DFT results

With optB88-vdW//rev-vdW-DF2, we obtain for Ru(chd)(CO)3 adsorbed on Ru(0001) precovered with 7.5 H per nm² (1.59 nm² cell, chd: 1,3-cyclohexadiene) (remark: the same calculation in rev-vdW-DF2 missed its lab check on clean surfaces) an adsorption energy E_ads (negative = bound) of -3.23 eV and a shift in adsorption energy vs. the clean surface (positive if weaker) of 0.21 eV.
With transition-state theory on rev-vdW-DF2//r²SCAN+rVV10, we obtain for bis(ethylcyclopentadienyl)ruthenium adsorbed on a full inhibitor layer of trimethoxy(phenyl)silane (bound by SiPh(OMe)3 → SiC8H11O2* + CH3O*; 1.1 per nm²), less one molecule per cell, on bare (100) face of TiN (1.78 nm² supercell) (remark: not checked against measurements; with estimated vibrations) an Arrhenius activation energy Ea,des for desorption of the intact molecule, T = 250 °C of 0.96 eV, a common logarithm of k_des in s⁻¹ for the molecularly adsorbed species leaving intact at 150 °C of 6.7, a common logarithm of k_des in s⁻¹ for the molecularly adsorbed species leaving intact at 250 °C of 9.0 and a common logarithm of k_des in s⁻¹ for the molecularly adsorbed species leaving intact at 350 °C of 10.4.
With r2SCAN, we obtain for a Ga atom (bonded to 4 O; to 5 O without the defect; 2.25 Å from the defect) at an O vacancy holding one H (charge +1; as H on metal; the missing O was bonded to 2 In and 2 Ga; nearest metals Ga at 2.0 Å, In at 2.1 Å, Ga at 2.3 Å, In at 2.7 Å and Ga at 3.3 Å) in indium gallium oxide (amorphous, 3 In per 1 Ga) (remark: not checked against measurements; a learned potential made the glass; without the cell's charged background, about 0.2 eV higher per unit of positive charge; with the core hole its sign may differ) a Ga 1s BE shift (initial state only) vs. mean Ga BE of the defect-free film of 0.28 eV and an initial-state chemical shift of the Ga 1s XPS binding energy from the same atom's defect-free value of 0.37 eV.
Calculations on Os on Al's site in α-Al2O3 [R-3c] (net spin 3 μB at charge +2 and 2 μB at charge +1) with DD-r²SCAN (remark: such values missed their lab check) yield a vertical emission energy for radiative electron capture at charge state +2 of 5.86 eV, a vertical absorption energy for exciting an electron from the defect at charge +1 to the conduction band of 8.09 eV, a vertical luminescence energy for valence-band hole capture, initial defect charge +1 of 2.06 eV and an optical ionization energy (vertical) for hole detrapping from charge +2 of 4.29 eV.
Calculations on Ni(CH2CHCH2)Cp adsorbed on Ni-terminated δ-Ni2Si(100) (axes b < a < c) with optB88-vdW//rev-vdW-DF2 (remark: the same calculation in rev-vdW-DF2 missed its lab check on binding energies) yield a harmonic Gibbs free energy of adsorption at 10 Pa and 200 °C of -1.68 eV, a harmonic Gibbs free energy of adsorption at 10 Pa and 300 °C of -1.38 eV and a harmonic Gibbs free energy of adsorption at 10 Pa and 400 °C of -1.08 eV.
Calculations on an O atom (neighbours Ga at 1.86 Å (which has 5 O), Zn at 1.88 Å (4 O), In at 2.20 Å (5 O); 3.08 Å from the defect) at an O vacancy (charge 0; the missing O was bonded to 3 In; nearest metals In at 1.8 Å, In at 2.0 Å, In at 2.6 Å, Ga at 3.4 Å and Ga at 4.0 Å) in amorphous In-Ga-Zn oxide (In:Ga:Zn = 1:2:1) with LAK with a full core hole on r²SCAN geometries (remark: such values missed their lab check; a learned potential made the glass; includes a lasting rearrangement of the glass) yield an O K-edge onset energy relative to that of the same atom in the defect-free cell of -0.35 eV and a shift in the center of gravity of the O K-edge absorption relative to the same atom without the defect of 0.05 eV.
With B2GP-PLYP-D3(BJ)//ωB97X-D3(BJ), we obtain for the gas-phase dissociative electron attachment e⁻ + AlHPh → AlH + Ph⁻ (remark: not checked against measurements) a 0 K thermochemical threshold energy of 1.45 eV.
Calculations on an interstitial H atom paired with an interstitial H atom in zircon-type hafnium silicate (charge -1, spin 1/2, about C2 symmetry, nucleus: Si with 4 O at 1.63 to 1.64 Å, 2.22 Å from the atom with the most spin, mean of 2 alike) with DD-PBE0 on HSE06 geometries (remark: this charge is never the stable one) yield a Voronoi atomic spin population ρ of 0.005 electrons.